Calculated properties

Q: What does a mean-field microkinetic model on r2SCAN+rVV10//rev-vdW-DF2 (worse than guessing on published processes) give for thermal ALD of cobalt on a Co(0001) surface from Co(tmeda)Cl2 (tmeda = N,N,N',N'-tetramethylethylenediamine) followed by B2H6 (doses: 10 Pa for 2 s then 100 Pa for 10 s, with 5 s purges, tmeda: tetramethylethylenediamine) (remark: this model missed its lab check; the model has no sink for the precursor's carbon, so any that stays limits growth; saturation is unsure, as dense layers rebuild the surface; self-limited growth, with solid B13C2 favoured)?
A: The net Co growth per cycle (300 °C) is 1.4 atoms/nm².

Task: estimate the result of a mean-field microkinetic model on RPBE//rev-vdW-DF2 (worse than guessing on published processes) for thermal ALD of CoSi2 on Co/Si-terminated CoSi2(110) using CoCl2(tmeda) followed by Si2H6 (doses: 10 Pa for 2 s then 100 Pa for 10 s, with 5 s purges, tmeda: tetramethylethylenediamine) (remark: this model missed its lab check; growth from the precursor alone may be false; the model has no sink for the precursor's carbon, so any that stays limits growth; some by-products' volatility is assumed; saturation is unsure, as dense layers rebuild the surface; no growth of CoSi2; that may be false, as this functional puts deposition too far uphill).
Answer: net Co growth per cycle (200 °C) 0.00 atoms/nm², net Si growth per cycle (200 °C) 0.0053 atoms/nm², net Co growth per cycle (300 °C) 0.00 atoms/nm², net Si growth per cycle (300 °C) 0.0077 atoms/nm², net Co growth per cycle (400 °C) 0.00 atoms/nm² and net Si growth per cycle (400 °C) 0.0098 atoms/nm²

Task: estimate the result of a mean-field microkinetic model on rev-vdW-DF2 (worse than guessing on published processes) for three-step thermal ALD of CoSi on Co/Si-terminated CoSi(100) (cobaltocene pulse, then Si2Cl6, then H2) (doses: 10 Pa for 2 s then 100 Pa for 10 s then 100 Pa for 10 s, with 5 s purges) (remark: this model missed its lab check; growth from the precursor alone may be false; the model has no sink for the precursor's carbon, so any that stays limits growth; some by-products' volatility is assumed; self-limited growth, off the film's composition).
Answer: net Co growth per cycle (400 °C) 1.8 atoms/nm² and net Si growth per cycle (400 °C) 0.64 atoms/nm²